Calculated properties

Task: estimate the harmonic transition-state theory on RPBE//rev-vdW-DF2 result for Zn(C2H5)2F* + MoF4* → Mo(C2H5)F4* + Zn(C2H5)F* on Mo(110) (remark: the barrier may be far too high, as the path may not begin at the reactant's lowest pose; only an estimate, as no saddle converged).
Answer: base-10 logarithm of the per-site reverse rate constant in s⁻¹ at 300 °C and unit coverages 3.9

Q: What does PBEsol on r2SCAN+rVV10 geometries give for a shorted KNbO3-based FeCAP (P4mm phase, (001) orientation) with Ir(001) electrodes (17 cation planes thick, ending in KO, fcc Ir strained to fit the film, abrupt single-domain model) (remark: not checked against measurements; carriers spilled into the film in r2SCAN+rVV10, so barriers and fields reflect a pinned band edge, not the interface)?
A: The out-of-plane electric field E_film (negative if opposed to the polarization P) is -1.5 MV/cm.

Q: What does PBE0-D3(BJ) give for the gas-phase reaction MgCp2(NHMe2) → MgCp2 + HNMe2?
A: The reactant Mg-N distance to the leaving group is 2.131 Å, the overall Wiberg-Mayer bond order between the leaving ligand and the rest of the complex is 0.18, the relaxed force constant of the cleaved bond, before cleavage is 96 N/m, the Q_Bader(L), L = leaving ligand, reactant geometry is -0.03 e and the electronic bond dissociation energy without fragment relaxation is 154 kJ mol⁻¹.

Task: estimate the r2SCAN on HSE06 geometries result for Si on Al's site next to interstitial H in alpha-Al2O3 (space group R-3c) (charge -1, spin 1/2, about C3 symmetry, nucleus: Al with 6 O at 1.84 to 1.98 Å, 3.2 Å from the atom with the most spin, mean of 3 alike) (remark: the isotropic part lacks core polarization).
Answer: a_iso(²⁷Al) 8.60 MHz and ²⁷Al anisotropic hyperfine constant b (A∥ = a + 2b) 0.83 MHz

Q: What does r2SCAN+rVV10 give for a surface Si atom (bonded to O and 2 C, and to O of the adsorbate; 1.2 Å below the adsorbate-free surface's top heavy atom) beside reacted O2 (turned into CH3O2 (with CH3 from the slab, on Si)) on α-cristobalite SiO2(101) with 2.4 OSiMe3 and 2.4 OH per nm² (coverage 0.61 per nm²) (remark: one of several forms of this termination; other products may be lower)?
A: The Si-O bond distance is 1.63 Å, the Si-C bond distance is 1.85 Å and the bond length between surface Si and adsorbate O is 1.68 Å.

Task: estimate the r2SCAN+rVV10 result for the reaction Si-C + H2O → Si-OH + H-C of one molecule with one Si-C bond in hydrogenated a-SiCN containing 21 atom % H (Si46N32C26H28 supercell) (for one 1.92 Å Si–C bond selected for low transition-state energy, attacked Si coordinated by 2 N and 2 C, leaving C by 1 H and 3 Si, at 84°, 111° and 113° to the breaking bond) (remark: barely checked against measurements; the glass is a bond-switching model; other bonds change too; this glass's gap and easiest reactions may be those of defects; probably about 0.2 eV too low, to judge by coupled cluster on molecules; the highest of 2 saddles; a higher saddle may lie on the way; counted from a lower form of the glass).
Answer: energy of the activated complex relative to the free gas and the bare glass 0.45 eV

Task: estimate the transition-state theory with Eckart tunneling on ωB97M-V//ωB97X-D3(BJ) result for the gas-phase reaction Al(CH3)3 + cyclo[NHSiH2NHSiH2] → Al(cyclo[NSiH2NHSiH2])(CH3)2 + CH4 (second reactant: a molecular model of a silazane ring of two Si; surface modeled: silicon nitride) (remark: not checked against measurements; a structure keeps a stray imaginary mode).
Answer: log₁₀ reaction probability per collision (100 °C, high-pressure limit) -6.6, log₁₀ reaction probability per collision (200 °C, high-pressure limit) -6.4, log₁₀ reaction probability per collision (300 °C, high-pressure limit) -6.3 and log₁₀ reaction probability per collision (400 °C, high-pressure limit) -6.2

Task: estimate the r2SCAN result for V_O with 2 added H near the a-SiO2/a-InGaZnO4 interface (depth in a-InGaZnO4 = 0.8 Å, relative to interface 1) (remark: one site in one model; a lower structure may be missing; the passivant doesn't stay bonded at the defect; not checked against measurements).
Answer: binding energy of 2 H relative to free atoms (positive = bound), in charge state +2 before and after 6.13 eV

Task: estimate the rev-vdW-DF2//r2SCAN+rVV10 result for the reaction HfCp(NMe2)3 → C11H22HfN3* + H* (by C-H scission; HfCp(NMe2)3 = (cyclopentadienyl)tris(dimethylamido)hafnium) at a full inhibitor layer of 3-hexyne (bound by hexyne → C6H9* + ½ H2; 3.2 per nm²), less one molecule per cell, on clean Ru(0001) (supercell area of 1.57 nm²) (remark: not checked against measurements).
Answer: apparent activation energy relative to the separated reactants 0.51 eV, activation barrier from the adsorbed state 1.16 eV, E_TS(inhibited) − E_TS(uninhibited), each at its best site 2.84 eV and reaction energy to the adsorbed products, relative to the separated reactants 0.08 eV

Q: What does DD-RSH-CAM give for a H_i center in ordered Ga0.125Al0.875N (space group Cm) (chemically ordered alloy) (remark: a lower state may be missing; this method missed its lab check)?
A: The highest stable charge q is 1 e and the lowest stable charge state is -1 e.

Q: What does HSE06 give for an O vacancy holding two H in amorphous In-Ga-Zn oxide (In:Ga:Zn = 10:1:1) (remark: a learned potential made the glass; not checked against measurements)?
A: The spread (1σ) over sites in the reaction energy per H of H2 gas filling the vacancy, with charge 0 empty and 0 filled and the Fermi energy at the CBM is 0.23 eV and the spread (1σ) over sites in the reaction energy per H of H2 gas filling the vacancy, with charge +2 empty and 0 filled and the Fermi energy at the CBM is 0.36 eV.

Task: estimate the optB88-vdW//rev-vdW-DF2 result for the reaction CH4* → CH3* + H* on Cu(111) (remark: not checked against measurements).
Answer: energy of reaction with all species adsorbed separately 0.86 eV